When In substituting for Ge in Ni5GeSi (space group P4/mmm) (1 in 4) is calculated with r2SCAN meta-GGA, the a is 3.648 Å, the c is 6.155 Å, the ⟨d⟩ from the doped site to its 12 NNs is 2.605 Å and the relative change in volume per atom is 2.012 %.
When a tetragonal Mn2FeCo(100) slab (space group I4/mmm) (5.2 Å film) is calculated with DFT (PBEsol) (remark: doubtful), the net magnetic moment μ is 0.83 μB per atom.
When an orthorhombic Ga3N2P(100) slab (space group Imm2) (10.2 Å film) is calculated with HSE06 hybrid DFT, the specific surface energy is 0.95 J/m^2.
When a (010) slab of CrRh2 (about 14 Å thick ({10-10} on the underlying hexagonal axes)) is calculated with r2SCAN meta-GGA, the electronic DOS in a window of about ±0.2 eV centered on the Fermi energy is 1.269 states/eV per atom.
We ran r2SCAN meta-GGA on a neutral barium interstitial in monoclinic Ba4SbS2 (space group P2_1/m) (28-atom cell, from the pure elements) and found that its formation energy is 2.04 eV.
When an orthorhombic La3AuAg3(100) slab (space group Imm2) (9.3 Å film) is calculated with MACE-MPA-0 (machine-learned potential), the specific surface energy is 0.77 J/m^2.
When zirconium substituting for hafnium in cubic HfMoCr4 (space group F-43m) (1 in 4) is calculated with BEEF-vdW, the electronic DOS in a window of about ±0.4 eV centered on the Fermi energy is 1.147 states/eV per atom.
We ran HSE06 hybrid DFT on TaNb2Mo3 (space group Cmmm) and found that its electronic DOS in a window of about ±0.2 eV centered on the Fermi energy is 0.599 states/eV per atom.
We ran r2SCAN+SOC on a rhombohedral Ag3Cu2Al2(11-20) slab (space group R3m) (5.6 Å film) (remark: doubtful: it includes the strain energy of another functional's geometry) and found that its specific surface energy is 1.09 J/m^2.
When hafnium substituting for titanium (site 1 of 2) in Ni3Ti-type TiPd3 (1 in 12) is calculated with SevenNet-l3i5 (machine-learned potential), the substitutional energy is -0.74 eV.
We ran DFT (PBEsol) on cubic La4PoTe3 (space group Pm-3m) and found that its electronic DOS in a window of about ±0.4 eV centered on the Fermi energy is 0.684 states/eV per atom.
When the neutral lanthanum vacancy in tetragonal La2Ir4GaAs3 (space group P-4m2) (30-atom cell, from the pure elements) is calculated with r2SCAN meta-GGA, the formation energy is 4.44 eV.
When Sc2CoSi2 (space group P4/mbm) is calculated with MACE-MPA-0 (machine-learned potential), the min. optical phonon freq. at Γ (imag. as negative) is 19.32 cm-1.
When a neutral gallium antisite on the phosphorus site (site 1 of 2) in trigonal Ga3Al3N4P2 (space group P3m1) (36-atom cell, from the pure elements) is calculated with r2SCAN meta-GGA, the formation energy is 1.89 eV.
When a neutral hafnium antisite on the titanium site in tetragonal HfTiMnRh (space group P4mm) (32-atom cell) is calculated with DFT (PBEsol), the electronic DOS in a window of about ±0.4 eV centered on the Fermi energy is 0.435 states/eV per atom.
We ran TASK on orthorhombic CdSnPAs (space group I2_12_12_1) and found that its hole effective mass mh* harmonically averaged over directions is 0.153 m_0.
When Ga substituting for B (site 2 of 3) in KB3S5 (space group P1) (1 in 12) is calculated with rVV10 (remark: doubtful: it includes the strain energy of another functional's geometry), the substitutional energy is 0.12 eV.
When trigonal Zn8S5SeTe2 (space group P3m1) is calculated with DFT (PBEsol), the a is 3.938 Å and the c is 25.80 Å.
We ran r2SCAN meta-GGA on monoclinic CuAgHfP2 (space group Cm) and found that its atomic volume is 17.2 Å3/atom.
When AsSBr (space group P21/m) is calculated with r2SCAN+D3(BJ), the hole effective mass mh* harmonically averaged over directions is 1.143 m_0.
When triclinic La3NiInSbS6 (space group P1) (far pair) is calculated with HSE06 hybrid DFT (remark: doubtful), the calculated max. energy gap near EF is 0.895 eV.
We ran HSE06 hybrid DFT on the (010) surface of YWO4 (space group C2/c) (10.9 Å film) (remark: doubtful: it includes the strain energy of another functional's geometry) and found that its specific surface energy is 0.58 J/m^2.
When rhombohedral AuCoS2 (space group R-3m) is calculated with PET-OMat-S (machine-learned potential), the min. optical phonon freq. at Γ (imag. as negative) is 92.36 cm-1.
When the (100) surface of BeZnGe2As4 (space group I-42m) (13.8 Å film) is calculated with r2SCAN meta-GGA, the average distance from each atom to its closest neighbor is 2.328 Å, the distance between the top and bottom atomic planes of the slab is 12.95 Å and the closest atom–atom distance is 2.238 Å.
We ran r2SCAN meta-GGA on tetragonal Rh4Ni (space group I4/m) and found that its a is 5.926 Å and its c is 3.741 Å.
We ran optB86b-vdW on tetragonal V3Cu2 (space group I4/mmm) and found that its calculated Eg is 0.00 eV.
When an orthorhombic Y2AgSe(001) slab (space group Cmcm) (6.2 Å film) is calculated with r2SCAN meta-GGA, the average distance from each atom to its closest neighbor is 2.844 Å, the distance between the top and bottom atomic planes of the slab is 4.342 Å and the closest atom–atom distance is 2.765 Å.
When a rhombohedral Y2SiSe(11-20) slab (space group R-3m) (8.1 Å film) is calculated with mBEEF, the electronic DOS in a window of about ±0.2 eV centered on the Fermi energy is 0.229 states/eV per atom.
We ran r2SCAN meta-GGA on a tetragonal FePd2Zn(110) slab (space group P4/mmm) (3.9 Å film) (remark: doubtful: it includes the strain energy of another functional's geometry) and found that its specific surface energy is 1.66 J/m^2.
When Cl substituting for O (site 1 of 3) in La2HfO5 (space group C2/c) (10% Cl) is calculated with BLYP, the net spin magnetic moment per cell is 1 μB and the maximum local spin moment is 0.222 μB.
When hexagonal Ti11SbAl4C8 (space group P-6m2) (middle pair) is calculated with r2SCAN meta-GGA, the shortest Sb···Sb pair distance d_min is 4.091 Å.
When a monoclinic HfNb3C2N2(010) slab (space group Cm) (4.6 Å film) is calculated with DFT (PBEsol), the specific surface energy is 3.20 J/m^2.